Relaxed structures from a DFT study of aniline adsorbed on bare Re(0001)

They can include metastable forms and reference structures, such as a clean host or a free molecule. Learned potentials proposed many of the starting structures, and made any amorphous part.

A slab (C6H7NRe64), relaxed in r2SCAN+rVV10 with the first 32 atoms held:
78
Lattice="11.0061 0 0 -5.503 9.5315 0 0 0 28" pbc="T T F"
Re 0 1.589 5
Re 2.752 1.589 5
Re 5.503 1.589 5
Re 8.255 1.589 5
Re -1.376 3.971 5
Re 1.376 3.971 5
Re 4.127 3.971 5
Re 6.879 3.971 5
Re -2.752 6.354 5
Re 0 6.354 5
Re 2.752 6.354 5
Re 5.503 6.354 5
Re -4.127 8.737 5
Re -1.376 8.737 5
Re 1.376 8.737 5
Re 4.127 8.737 5
Re 1.376 0.794 7.226
Re 4.127 0.794 7.226
Re 6.879 0.794 7.226
Re 9.63 0.794 7.226
Re 0 3.177 7.226
Re 2.752 3.177 7.226
Re 5.503 3.177 7.226
Re 8.255 3.177 7.226
Re -1.376 5.56 7.226
Re 1.376 5.56 7.226
Re 4.127 5.56 7.226
Re 6.879 5.56 7.226
Re -2.752 7.943 7.226
Re 0 7.943 7.226
Re 2.752 7.943 7.226
Re 5.503 7.943 7.226
Re -0.004 1.583 9.519
Re 5.502 1.595 9.544
Re 8.257 1.586 9.514
Re -1.379 3.976 9.506
Re 1.377 3.969 9.51
Re 4.13 3.974 9.544
Re 6.873 3.972 9.523
Re -2.754 6.354 9.51
Re -0.002 6.357 9.51
Re 2.752 6.365 9.519
Re 5.501 6.362 9.516
Re -4.135 8.74 9.521
Re -1.381 8.743 9.516
Re 1.381 8.737 9.521
Re 4.124 8.736 9.525
Re 2.739 1.584 9.558
Re 6.913 0.775 11.604
Re 9.622 0.795 11.597
Re -0.025 3.199 11.578
Re 8.266 3.186 11.596
Re -1.377 5.56 11.625
Re 1.355 5.572 11.59
Re 4.128 5.601 11.608
Re 6.896 5.569 11.601
Re -2.746 7.916 11.587
Re -0.001 7.927 11.595
Re 2.753 7.942 11.609
Re 5.501 7.932 11.604
Re 1.344 0.774 11.652
Re 4.143 0.768 11.654
Re 2.729 3.208 11.653
Re 5.524 3.19 11.665
C 5.329 1.68 13.74
C 4.09 3.81 13.718
C 2.872 1.678 13.824
C 4.096 0.934 13.866
N 1.649 0.964 13.922
C 2.833 3.108 13.863
C 5.351 3.117 13.85
H 6.245 1.148 14.017
H 4.083 4.872 13.988
H 1.734 0.048 14.346
H 0.89 1.494 14.336
H 1.983 3.607 14.314
H 6.192 3.611 14.318
H -1.397 9.484 14.326

A slab (C6H7NRe64), relaxed in r2SCAN+rVV10 with the first 32 atoms held:
78
Lattice="11.0061 0 0 -5.503 9.5315 0 0 0 28" pbc="T T F"
Re 0 1.589 5
Re 2.752 1.589 5
Re 5.503 1.589 5
Re 8.255 1.589 5
Re -1.376 3.971 5
Re 1.376 3.971 5
Re 4.127 3.971 5
Re 6.879 3.971 5
Re -2.752 6.354 5
Re 0 6.354 5
Re 2.752 6.354 5
Re 5.503 6.354 5
Re -4.127 8.737 5
Re -1.376 8.737 5
Re 1.376 8.737 5
Re 4.127 8.737 5
Re 1.376 0.794 7.226
Re 4.127 0.794 7.226
Re 6.879 0.794 7.226
Re 9.63 0.794 7.226
Re 0 3.177 7.226
Re 2.752 3.177 7.226
Re 5.503 3.177 7.226
Re 8.255 3.177 7.226
Re -1.376 5.56 7.226
Re 1.376 5.56 7.226
Re 4.127 5.56 7.226
Re 6.879 5.56 7.226
Re -2.752 7.943 7.226
Re 0 7.943 7.226
Re 2.752 7.943 7.226
Re 5.503 7.943 7.226
Re 5.506 1.586 9.519
Re 8.245 1.586 9.518
Re -1.374 3.972 9.517
Re 1.373 3.97 9.544
Re 4.12 3.973 9.52
Re 6.877 3.973 9.507
Re -2.754 6.356 9.507
Re -0.001 6.368 9.515
Re 2.751 6.366 9.519
Re 5.499 6.357 9.511
Re -4.131 8.743 9.516
Re -1.369 8.737 9.519
Re 1.375 8.739 9.528
Re 4.116 8.735 9.518
Re -0.002 1.59 9.553
Re 2.747 1.589 9.554
Re 4.156 0.776 11.602
Re 6.882 0.797 11.603
Re 9.606 0.769 11.602
Re 5.513 3.188 11.593
Re 8.235 3.188 11.59
Re -1.396 5.573 11.588
Re 1.378 5.593 11.594
Re 4.145 5.568 11.6
Re 6.878 5.561 11.62
Re -2.756 7.929 11.589
Re 0.001 7.943 11.608
Re 2.752 7.942 11.615
Re 5.505 7.924 11.592
Re 1.374 0.774 11.677
Re -0.031 3.199 11.669
Re 2.77 3.194 11.667
C 0.135 1.632 13.714
C 2.598 1.663 13.73
C 1.339 3.786 13.787
C 1.376 0.912 13.91
C 0.095 3.076 13.855
C 2.605 3.107 13.854
H 3.52 1.148 14.027
H 10.231 1.094 14.008
H 1.327 4.846 14.06
H -0.767 3.54 14.316
H 3.45 3.595 14.323
H -4.926 8.671 14.471
H -3.277 8.702 14.485
N -4.113 9.256 14.655

A slab (C6H7NRe64), relaxed in rev-vdW-DF2 with the first 32 atoms held:
78
Lattice="11.06 0 0 -5.53 9.5782 0 0 0 28.1372" pbc="T T F"
Re 0 1.597 5.024
Re 2.765 1.597 5.024
Re 5.53 1.597 5.024
Re 8.295 1.597 5.024
Re -1.383 3.99 5.024
Re 1.383 3.99 5.024
Re 4.147 3.99 5.024
Re 6.913 3.99 5.024
Re -2.766 6.385 5.024
Re 0 6.385 5.024
Re 2.766 6.385 5.024
Re 5.53 6.385 5.024
Re -4.147 8.78 5.024
Re -1.383 8.78 5.024
Re 1.383 8.78 5.024
Re 4.147 8.78 5.024
Re 1.383 0.798 7.261
Re 4.147 0.798 7.261
Re 6.913 0.798 7.261
Re 9.677 0.798 7.261
Re 0 3.193 7.261
Re 2.765 3.193 7.261
Re 5.53 3.193 7.261
Re 8.295 3.193 7.261
Re -1.383 5.587 7.261
Re 1.383 5.587 7.261
Re 4.147 5.587 7.261
Re 6.913 5.587 7.261
Re -2.766 7.982 7.261
Re 0 7.982 7.261
Re 2.765 7.982 7.261
Re 5.53 7.982 7.261
Re -1.384 3.994 9.549
Re -0.001 1.589 9.561
Re 2.755 1.592 9.596
Re 5.532 1.602 9.584
Re 8.299 1.594 9.558
Re 1.386 3.988 9.553
Re 4.153 3.993 9.584
Re 6.909 3.991 9.564
Re -2.767 6.385 9.553
Re 0 6.387 9.552
Re 2.767 6.395 9.561
Re 5.529 6.393 9.559
Re -4.154 8.782 9.562
Re -1.386 8.785 9.558
Re 1.389 8.778 9.563
Re 4.146 8.779 9.568
Re -0.024 3.214 11.635
Re 1.364 5.599 11.647
Re -2.758 7.952 11.644
Re 1.354 0.777 11.701
Re 4.166 0.771 11.702
Re 6.951 0.777 11.657
Re 9.671 0.798 11.654
Re 2.746 3.223 11.703
Re 5.552 3.204 11.714
Re 8.31 3.201 11.652
Re -1.383 5.587 11.676
Re 4.151 5.63 11.66
Re 6.93 5.597 11.657
Re 0.001 7.964 11.651
Re 2.769 7.979 11.665
Re 5.529 7.97 11.662
C 5.349 1.68 13.824
C 4.108 3.815 13.811
C 4.114 0.933 13.932
C 2.885 1.677 13.891
C 2.848 3.112 13.932
C 5.37 3.12 13.921
N 1.656 0.961 13.977
H 6.272 1.145 14.097
H 4.1 4.885 14.08
H 1.74 0.033 14.399
H 0.888 1.491 14.395
H 1.984 3.616 14.37
H 6.227 3.62 14.372
H -1.408 9.516 14.381

A slab (C6H7NRe64), relaxed in vdW-DF2 with the first 32 atoms held:
78
Lattice="11.3362 0 0 -5.6681 9.8175 0 0 0 28.84" pbc="T T F"
Re 0 1.637 5.15
Re 2.835 1.637 5.15
Re 5.668 1.637 5.15
Re 8.503 1.637 5.15
Re -1.417 4.09 5.15
Re 1.417 4.09 5.15
Re 4.251 4.09 5.15
Re 7.085 4.09 5.15
Re -2.835 6.545 5.15
Re 0 6.545 5.15
Re 2.835 6.545 5.15
Re 5.668 6.545 5.15
Re -4.251 8.999 5.15
Re -1.417 8.999 5.15
Re 1.417 8.999 5.15
Re 4.251 8.999 5.15
Re 1.417 0.818 7.443
Re 4.251 0.818 7.443
Re 7.085 0.818 7.443
Re 9.919 0.818 7.443
Re 0 3.272 7.443
Re 2.835 3.272 7.443
Re 5.668 3.272 7.443
Re 8.503 3.272 7.443
Re -1.417 5.727 7.443
Re 1.417 5.727 7.443
Re 4.251 5.727 7.443
Re 7.085 5.727 7.443
Re -2.835 8.181 7.443
Re 0 8.181 7.443
Re 2.835 8.181 7.443
Re 5.668 8.181 7.443
Re 0.01 1.629 9.814
Re 2.821 1.63 9.82
Re 5.668 1.636 9.802
Re 8.499 1.636 9.799
Re -1.42 4.093 9.799
Re 1.418 4.093 9.8
Re 4.25 4.094 9.801
Re 7.082 4.092 9.807
Re -2.835 6.544 9.8
Re -0.001 6.547 9.805
Re 2.833 6.548 9.806
Re 5.665 6.545 9.8
Re -4.254 9.014 9.817
Re -1.417 9.001 9.805
Re 1.417 9 9.807
Re 4.248 8.999 9.803
Re 4.273 0.814 11.946
Re 9.905 0.817 11.946
Re -0.017 3.288 11.935
Re 2.842 3.291 11.942
Re 5.678 3.277 11.948
Re -2.826 8.156 11.94
Re 5.665 8.164 11.947
Re 1.413 0.814 12.03
Re 7.096 0.815 11.954
Re 8.506 3.27 11.956
Re -1.415 5.726 11.959
Re 1.416 5.73 11.951
Re 4.255 5.734 11.958
Re 7.087 5.728 11.958
Re 0.005 8.175 11.953
Re 2.839 8.18 11.957
N 1.49 0.842 14.499
H 0.605 1.258 14.78
H -4.186 9.678 14.768
C 2.626 1.55 15.046
H 1.613 3.458 15.095
H -1.777 9.616 15.125
C 3.836 0.871 15.268
C 2.55 2.937 15.251
C 4.967 1.588 15.68
C 3.689 3.641 15.663
H 5.899 1.06 15.837
H 3.625 4.713 15.806
C 4.901 2.973 15.871
H 5.782 3.523 16.172
